Simulation summary

1. PtAu [P4/nmm], (101) surface, 10.6 Å film: WC N(E) within ~0.2 eV of EF 0.819 states/eV per atom
2. SrPbCuO2F2 [Cmcm]: DFT-HSE06 calculated band gap 0.00 eV
3. ordered PdIn0.5Ga0.5 [P4/mmm], substitutional Si impurity at the In site, 1 in 8: DFT-HSE06 substitution energy 1.13 eV
4. CaYPt4Sn2 [P-6m2], neutral Sn vacancy, 32-atom cell: HSE12s N(E) within ~0.4 eV of EF 0.404 states/eV per atom
5. MgV2HfO6 [R3], substitutional Zr impurity at the Hf site, 1 in 4: PBE0-1/3 calculated energy gap between occupied and unoccupied states 4.361 eV, cell spin magnetic moment 16 μB, largest atomic spin magnetic moment 1.678 μB
6. anti-B-sesquioxide-type Mg3N2: PET-OMAD-S (machine-learned potential) volume per atom 11.6 A^3/atom
7. (110) Sc3In2Te6 surface [C2/m], 11.9 Å film: DFT-HSE06 valence band maximum below the vacuum level 4.85 eV
8. Ba2CuGe3 [Fmmm], neutral Ba vacancy (next to 2 Cu and 10 Ge), 24-atom cell, from the pure elements: DFT-HSE06 (remark: doubtful: it includes the strain energy of another functional's geometry) formation enthalpy 3.53 eV
9. Ta2W3MoN6 [Cm]: DFT-r2SCAN unit-cell parameter a 12.54 Å, b 2.889 Å, lattice parameter c 7.605 Å
10. NiSeS [R-3m], freestanding sheet, 2 layers: r2SCAN+D3(BJ) mean nearest-neighbour distance 2.313 Å, thickness excluding van der Waals radii 16.91 Å
11. YGa4 [Imma]: DFT-HSE06 (remark: doubtful) N(E) within ~0.2 eV of EF 0.268 states/eV per atom
12. V7Fe6 [R-3m]: PET-OMat-S (machine-learned potential) incompressibility 167 GPa
13. (010) Sr2PdAuIn4 surface [Amm2], 4.6 Å film: DFT-HSE06 work function 3.31 eV
14. SrAg8Ga4 [C2/m]: DFT-r2SCAN unit-cell parameter a 10.84 Å, b 9.437 Å, lattice parameter c 5.339 Å
15. RbGeFBr2 [P2_1/m]: DFT-HSE06 unit-cell parameter a 5.682 Å, b 8.176 Å, lattice parameter c 8.202 Å
16. Sr2TiOsO6 [Fm-3m], neutral Sr vacancy, 40-atom cell: DFT-PBEsol N(E) within ~0.4 eV of EF 0.466 states/eV per atom
17. (110) ZrTaIr2 surface [P4/mmm], 6.3 Å film: HSE12s calculated band gap 0.00 eV
18. (100) VNi2Ga surface [I4/mmm], 7.8 Å film: HSEsol calculated band gap 0.00 eV
19. ordered Pt3Al0.5In0.5 [Fm-3m]: DFT-r2SCAN ρ_calc 17.61 g/cm³, mean nearest-neighbour distance 2.797 Å, unit-cell parameter a 7.910 Å, mean Pt–neighbor distance (12 nearest neighbors) 2.797 Å
20. (100) BeCdSn2As4 surface [I-4], 14.5 Å film: r2SCAN+rVV10 EA 3.90 eV
21. (10-10) Y2Pt3Cu surface [P6_3/mmc], 4.7 Å film: optB88-vdW N(E) within ~0.2 eV of EF 0.704 states/eV per atom
22. Nb2B3 [C2/c], substitutional Ti impurity at the Nb site (12-fold site), 1 in 20: r2SCAN+SOC N(E) within ~0.4 eV of EF 0.274 states/eV per atom
23. Au3Cu [Pm-3m], substitutional Cr impurity at the Au site, 16.7% Cr: DFT-PBEsol unit-cell parameter a 3.954 Å, doped-site bond distance d_avg, averaged over the 12 nearest neighbours 2.796 Å, ΔV_atom/V_atom -1.597 %
24. SnSSe, neutral S antisite on the Se site in a sheet, 24-atom cell, from the pure elements: DFT (LDA) formation enthalpy -0.28 eV
25. InVSe2 [P-6m2]: DFT-r2SCAN volume per atom 21.8 A^3/atom
26. Cs2PbGeSb2 [Cm]: DFT-HSE06 volume per atom 40.0 A^3/atom
27. (001) SrSeO4 surface [P2_1/c], 3.5 Å film: HSE12s calculated direct band gap 6.344 eV
28. TcCl3 [C2/m], neutral Cl interstitial, 32-atom cell: r2SCAN+rVV10 maximum displacement of a host atom from its unrelaxed position 0.965 Å
29. (110) NH4At surface [P-43m], 9.2 Å film: HISS calculated direct band gap 3.526 eV
30. InGa7PSb7 [Cm], neutral Sb interstitial, 32-atom cell, from the pure elements: r2SCAN+D3(BJ) (remark: doubtful: it includes the strain energy of another functional's geometry) formation enthalpy 3.09 eV
31. In2Ga4Te3Se3 [Cm], freestanding sheet, 1 layer: DFT (LDA) (remark: doubtful) EA 4.17 eV
32. WRh5 [P-62m]: DFT-HSE06 calculated band gap 0.00 eV